Crystal & Symmetry & Functional & Mean atomic volume [Å³ per atom] \\
\hline
RbLi2Sb & Pmmn, No. 59 & r2SCAN+rVV10 & 29.1 \\
CsNd(SeO$_3$)$_2$ & C2/c & r2SCAN meta-GGA & 18.0 \\